Within PBEsol on HSE06 geometries, the carbon-lanthanum pair (CO–LaHf) in monoclinic hafnium dioxide (charge 0, spin 1/2, on the O site with 4 Hf at a mean 2.20 Å, about C1 symmetry, nucleus: O with 1 C at 1.40 Å and 3 Hf at 2.21 to 2.38 Å, 1.4 Å from the atom with the most spin) is found to have an isotropic hyperfine parameter a for ¹⁷O of -9.62 MHz, an axial component of the ¹⁷O hyperfine tensor, (A∥ − A_iso)/2 of -31.7 MHz, a ¹⁷O quadrupolar coupling constant CQ of -6.59 MHz and a spin-up minus spin-down electron count in the atom's Voronoi cell of 0.189 electrons.

Within DD-PBE0 on HSE06 geometries, the hafnium-vacancy pair (HfAl–VAl) in sapphire (aluminium oxide) (charge -1, spin 1/2, about C1 symmetry, nucleus: O with 3 Al at 1.87 to 1.99 Å, with the most spin) is found to have an isotropic hyperfine parameter a for ¹⁷O of -60.1 MHz, an axial component of the ¹⁷O hyperfine tensor, (A∥ − A_iso)/2 of -130 MHz, a ¹⁷O quadrupolar coupling constant CQ of -13.9 MHz and a spin-up minus spin-down electron count in the atom's Voronoi cell of 0.844 electrons.

The aluminum-silicon pair (AlY–SiY) in cubic yttrium(III) oxide (charge 0, spin 1/2, on the Y site with 6 O at a mean 2.28 Å and the Y site with 6 O at a mean 2.28 Å, about C1 symmetry, nucleus: O with 4 Y at 2.22 to 2.30 Å, 4.18 Å from the atom with the most spin) was studied in PBEsol on HSE06 geometries (remark: this charge is never the stable one), where its isotropic hyperfine parameter a for ¹⁷O equals -13.1 MHz, its axial component of the ¹⁷O hyperfine tensor, (A∥ − A_iso)/2 equals -2.08 MHz and its spin-up minus spin-down electron count in the atom's Voronoi cell equals 0.052 electrons.

Within PBEsol on HSE06 geometries, the chlorine-nitrogen pair (ClO–NO) in monoclinic gallia (charge +1, spin 1/2, on the O site with 3 Ga at a mean 1.91 Å and the O site with 3 Ga at a mean 1.87 Å, about C1 symmetry, nucleus: O with 3 Ga at 1.84 to 1.97 Å, 2.67 Å from the atom with the most spin) is found to have an isotropic hyperfine parameter a for ¹⁷O of -19.4 MHz, an axial component of the ¹⁷O hyperfine tensor, (A∥ − A_iso)/2 of -14.5 MHz, a ¹⁷O quadrupolar coupling constant CQ of 4.75 MHz and a spin-up minus spin-down electron count in the atom's Voronoi cell of 0.088 electrons.

Within r²SCAN on HSE06 geometries, the lithium-vacancy pair (LiMg–VMg) in magnesia (charge -1, spin 1, about C2v symmetry, nucleus: O with 6 Mg at 2.09 to 2.15 Å, 2.89 Å from the atom with the most spin, mean of 2 alike) (remark: in a test radical the isotropic part was over 25% off the all-electron value) is found to have an isotropic hyperfine parameter a for ¹⁷O of -3.21 MHz and an axial component of the ¹⁷O hyperfine tensor, (A∥ − A_iso)/2 of -3.97 MHz.

Ca on Zr's site next to a vacancy of O in monoclinic ZrO2 (P21/c) (charge +1, spin 1/2, on the O site with 3 Zr at a mean 2.09 Å, about C1 symmetry, nucleus: O with 4 Zr at 2.15 to 2.27 Å, 2.73 Å from the atom with the most spin) was studied in PBEsol on HSE06 geometries (remark: this charge is never the stable one), where its isotropic hyperfine parameter a for ¹⁷O equals -1.63 MHz, its axial component of the ¹⁷O hyperfine tensor, (A∥ − A_iso)/2 equals -3.81 MHz, its ¹⁷O quadrupolar coupling constant CQ equals -0.83 MHz and its spin-up minus spin-down electron count in the atom's Voronoi cell equals 0.021 electrons.

Within DD-PBE0 on HSE06 geometries, the nitrogen-phosphorus pair (NO–PSi) in zircon-type hafnium orthosilicate (charge +1, spin 1/2, about Cs symmetry, nucleus: O with 1 P at 1.54 Å and 2 Hf at 2.21 to 2.36 Å, 2.66 Å from the atom with the most spin, mean of 2 alike) is found to have an isotropic hyperfine parameter a for ¹⁷O of -2.99 MHz, an axial component of the ¹⁷O hyperfine tensor, (A∥ − A_iso)/2 of -5.24 MHz, a ¹⁷O quadrupolar coupling constant CQ of -5.45 MHz and a spin-up minus spin-down electron count in the atom's Voronoi cell of 0.026 electrons.

Substitutional magnesium on the germanium site (MgGe) in quartz-type germanium oxide (charge +2, spin 2, about C1 symmetry, nucleus: O with 2 Ge at 1.72 to 1.75 Å, 4.94 Å from the atom with the most spin) was studied in PBEsol on HSE06 geometries (remark: a lower, rearranged state exists; the ground state is unsure; another electronic state than HSE06's), where its isotropic hyperfine parameter a for ¹⁷O equals 0.24 MHz, its axial component of the ¹⁷O hyperfine tensor, (A∥ − A_iso)/2 equals -4.02 MHz, its ¹⁷O quadrupolar coupling constant CQ equals -7.42 MHz and its spin-up minus spin-down electron count in the atom's Voronoi cell equals 0.102 electrons.

Within PBEsol on HSE06 geometries, Rh on Ti's site in rutile TiO2 (P42/mnm) (charge +1, spin 1, about Cs symmetry, nucleus: O with 2 Ti at 1.95 to 1.96 Å and 1 Rh at 1.99 Å, 1.99 Å from the atom with the most spin) is found to have an isotropic hyperfine parameter a for ¹⁷O of 1.06 MHz, an axial component of the ¹⁷O hyperfine tensor, (A∥ − A_iso)/2 of -2.84 MHz, a ¹⁷O quadrupolar coupling constant CQ of -3.69 MHz and a spin-up minus spin-down electron count in the atom's Voronoi cell of 0.069 electrons.

Within hybrid DFT (HSE06), the sulfur-oxygen pair (S_O–Oᵢ) in α-quartz silicon dioxide (P3₂21, No. 154) (charge -1, spin 1/2, about C1 symmetry, nucleus: O with 2 Si at 1.57 to 1.71 Å, 2.72 Å from the atom with the most spin) (remark: this charge is never the stable one) is found to have an isotropic hyperfine parameter a for ¹⁷O of -0.33 MHz, an axial component of the ¹⁷O hyperfine tensor, (A∥ − A_iso)/2 of -2.45 MHz, a ¹⁷O quadrupolar coupling constant CQ of -5.36 MHz, an EFG asymmetry parameter η of 0.20, a spin-up minus spin-down electron count in the atom's Voronoi cell of 0.015 electrons and an integrated p spin density inside the atomic PAW sphere of 0.010 electrons.

Within r²SCAN on HSE06 geometries, La on Zr's site next to Ta on Hf's site in HfZrO4 (Pc) (polar orthorhombic phase, Hf and Zr in alternate (001) planes, charge -1, spin 1/2, about C1 symmetry, nucleus: O with 1 Hf at 2.07 Å, 2 Zr at 2.19 to 2.20 Å and 1 Ta at 2.30 Å, 2.3 Å from the atom with the most spin) (remark: in a test radical the isotropic part was over 25% off the all-electron value) is found to have an isotropic hyperfine parameter a for ¹⁷O of -2.93 MHz and an axial component of the ¹⁷O hyperfine tensor, (A∥ − A_iso)/2 of -3.18 MHz.

The germanium-nitrogen pair (GeLa–NO) in hexagonal lanthanum(III) oxide (charge +3, spin 1/2, on the O site with 4 La at a mean 2.39 Å, about C1 symmetry, nucleus: O with 5 La at 2.42 to 2.99 Å, 3.08 Å from the atom with the most spin) was studied in hybrid DFT (HSE06), where its isotropic hyperfine parameter a for ¹⁷O equals -6.43 MHz, its axial component of the ¹⁷O hyperfine tensor, (A∥ − A_iso)/2 equals -4.47 MHz, its ¹⁷O quadrupolar coupling constant CQ equals 0.98 MHz, its EFG asymmetry parameter η equals 0.30, its spin-up minus spin-down electron count in the atom's Voronoi cell equals 0.026 electrons and its site-projected net spin of s character (PAW sphere) equals 0.001 electrons.